First-principles data

Calculations on Al1 B1 Ga1 Sb3 (Cm) (P1 order with 57% unlike pairs) with r²SCAN yield a calculated bandgap energy of 0.43 eV.

Calculations on Ag1 In1 Te2 (P3m1) (-0.8% biaxial strain in the (0001) plane) with GGA-PBEsol yield a strain perpendicular to the (0001) plane of 0.661 %.